First-principles data

## titanium tungsten silicide (Ti₂WSi₆), (100) surface slab, film thickness ca. 8 Å, Miller indices {001} referred to the underlying tetragonal lattice
GGA-PBE results
electronic DOS in a window of about ±0.2 eV centered on the Fermi energy: 0.466 states/eV per atom

## C49 ZrSi₂(001), d_slab = 7.4 Å
AM05 results
work function: 4.1 eV
experiment: ZrSi2 (Cmcm): work function 3.8 eV (298 K)